Calculated properties

When the gas-phase reaction V(SiMe3)Cl3 → VCl3 + SiMe3 is calculated with PBE0-D3(BJ), the r(V-Si), leaving ligand, reactant geometry is 2.497 angstrom, the total Mayer-Wiberg bond order to the leaving ligand is 0.78, the reciprocal of the compliance constant of the bond that breaks is 110 N/m, the Bader charge of the leaving ligand in the reactant is 0.24 e and the unrelaxed electronic dissociation energy is 166 kJ/mol.

We ran PBE0-D3(BJ) on the gas-phase reaction V(SiMe3)4 → V(SiMe3)3 + SiMe3 and found that its r(V-Si), leaving ligand, reactant geometry is 2.546 angstrom, its total Mayer-Wiberg bond order to the leaving ligand is 0.81, its reciprocal of the compliance constant of the bond that breaks is 105 N/m, its Bader charge of the leaving ligand in the reactant is -0.34 e and its unrelaxed electronic dissociation energy is 183 kJ/mol.